Compound	Symmetry	System	Theory	Electron affinity [eV]	experimental value
CdI2-type SnSe2	-	two-dimensional crystal, number of layers: 3	PBE+D3(BJ)	5.25	SnSe2 (P-3m1): electron affinity = 5.18 eV (n-type)
SnGeO4	I41/a	(001) surface, 8.2 Å film	DFT (PBE)	6.73	-